Simulation summary

formula	space group	case	method	remark	result	experimental value
tetragonal ordered Hf0.5Zr0.5Au	P4mm	-	r2SCAN	-	near-Fermi-level density of states (DOS, window half-width ≈ 0.4 eV) 0.480 states/eV per atom	-
tetragonal CsNa2TaS4	I-42m	(1 0 0) slab, 7.2 Å film	HSE06	-	E_vac − E_CBM 2.69 eV	-
orthorhombic GaAl2As3	Pmn21	(1 0 0) slab, 10.0 Å film	r2SCAN	-	ionization energy 5.47 eV	-
tetragonal Y3PdCu2	P4/mmm	(1 1 0) slab, 7.3 Å film	PBEsol	-	surface energy 1.20 J/m^2	-
monoclinic Mg5Rh6Cu	C2/m	Pd substitutional on Rh (PdRh) (next to 2 Cu, 6 Mg and 6 Rh), 1 in 12	r2SCAN	-	substitution energy E_sub -0.69 eV	-
triclinic Na2ZrGe2O7	P-1	N substitutional on O (NO) (site 4 of 7), 1 in 14	GW (G₀W₀@r2SCAN)	-	theoretical largest energy gap near the Fermi level 3.470 eV; theoretical highest occupied to lowest unoccupied eigenvalue gap 3.470 eV	-
tetragonal Au2Ag2SnBi	I4mm	(1 0 0) slab, 8.3 Å film	r2SCAN+SOC	doubtful: it includes the strain energy of another functional's geometry	surface energy 0.71 J/m^2	-
orthorhombic Hf3NbCN2	Imm2	neutral Nb vacancy (VNb), 35-atom cell	r2SCAN	-	avg. 1NN radial relaxation around the defect (+ outward, − inward) 0.103 Å; largest displacement of a host atom 0.129 Å	-
cubic Ir7Pt	Fm-3m	neutral Pt-on-Ir antisite defect (PtIr) (next to 10 Ir and 2 Pt), 32-atom cell, Pt-rich	LDA	doubtful: it includes the strain energy of another functional's geometry	ΔEf 0.07 eV	-
wurtzite-stannite Cu2HgGeS4	Pmn21	Br substituting for S (site 2 of 3), 1 in 16	HSE06	doubtful	theoretical largest energy gap near the Fermi level 0.730 eV	undoped Cu2HgGeS4 (high-temperature orthorhombic, Pmn21): band gap 1.6 eV
Zr4VCN4	Cm	Sn substituting for Zr (site 4 of 4), 1 in 12	PBEsol	-	near-Fermi-level density of states (DOS, window half-width ≈ 0.4 eV) 0.385 states/eV per atom	-
Ba3W2O9	R-3c	-	LDA	-	theoretical largest energy gap near the Fermi level 3.478 eV; theoretical highest occupied to lowest unoccupied eigenvalue gap 3.478 eV	-
Lu2ZrTiO7	Imma	-	PBEsol	doubtful: the cell and its end members may not have kept one structure	energy of mixing ΔE_mix (reference states: Lu2Ti2O7 and Lu2Zr2O7, both in space group Fd-3m) 1.907 meV/atom	-
monoclinic Al3B2P4As	Cm	Ge substitutional on Al (GeAl) (next to 1 As and 3 P), 1 in 21	TM	doubtful: it includes the strain energy of another functional's geometry	substitution energy E_sub 1.35 eV	-
MnRhSb	F-43m	-	vdW-DF2	-	near-Fermi-level density of states (DOS, window half-width ≈ 0.2 eV) 0.633 states/eV per atom; mean magnitude of the group velocity on the Fermi surface 3.960 10⁵ m/s; spin polarization around the Fermi energy 26.19 %; highest spin magnetic moment among all atomic sites 3.338 Bohr magnetons	-
Sc3FeC4	Immm	-	PBEsol	-	heat of formation -0.54 eV atom⁻¹	-
monoclinic InMnI3	C2/m	(0 0 1) slab, 10.6 Å film	PBEsol	not the ground state	surface energy 0.04 J/m^2	-
cubic Ti3Te	Pm-3n	neutral Ti vacancy (VTi), 32-atom cell	r2SCAN	-	avg. 1NN radial relaxation around the defect (+ outward, − inward) 0.019 Å; largest displacement of a host atom 0.180 Å	-
hexagonal CaAuAs	P-6m2	-	BEEF-vdW	doubtful: it includes the strain energy of another functional's geometry	heat of formation -0.78 eV atom⁻¹	-
cubic ScAgZn2	Fm-3m	(1 1 0) slab, 4.5 Å film	r2SCAN+SOC	-	WF 4.08 eV	-
monoclinic PdTa2Te6	C2/m	neutral Pd-on-Te antisite defect (PdTe) (site 3 of 3), 27-atom cell, from the pure elements	optB88-vdW	doubtful: it includes the strain energy of another functional's geometry	ΔEf 0.94 eV	-
tetragonal Cs2V5O13	I4mm	neutral Ne interstitial (Ne_i), 40-atom cell	HISS	doubtful	theoretical largest energy gap near the Fermi level 3.303 eV	-
tetragonal Mg6RhAg	I4/mmm	-	sX-LDA	-	near-Fermi-level density of states (DOS, window half-width ≈ 0.2 eV) 0.302 states/eV per atom	-
cobaltite (CoAsS)	-	(0 1 0) slab, 11.0 Å film	r2SCAN	-	E_vac − E_CBM 4.76 eV	-
tetragonal LaPdGa5	P4/mmm	Ce substitutional on La (CeLa), 1 in 4	PBEsol	-	substitution energy E_sub -0.07 eV	-
cubic CoPTe	P213	-	PBEsol	-	heat of formation -0.38 eV atom⁻¹	-
δ-AuSn	P63/mmc	Pd substitutional on Sn (PdSn), 6.25% Pd	vdW-DF3-opt2	-	near-Fermi-level density of states (DOS, window half-width ≈ 0.4 eV) 0.376 states/eV per atom	-
Y2RuCo	-	(110)-oriented slab, about 7 Å thick, with Pt for the outermost Co	PBEsol	-	average nearest-neighbor distance 2.836 Å; thickness excluding van der Waals radii 4.885 Å; nearest-neighbour separation between a substitutional atom and the host film 2.844 Å	-
tetragonal Ga5NP4	I-4	-	LDA	doubtful: it includes the strain energy of another functional's geometry	heat of formation -0.38 eV atom⁻¹	-
trigonal URuSn	P31m	neutral Sn-on-Ru antisite defect (SnRu) (next to 6 Sn and 3 U), 27-atom cell, from the pure elements	PBEsol	-	ΔEf 2.43 eV	-
FeCr2Se4	C2/m	-	HSE12	-	theoretical energy gap 1.00 eV	-
monoclinic NaAg5As2S8	Pm	-	PET-OMAD-S (machine-learned potential)	-	compression modulus 47 GPa	-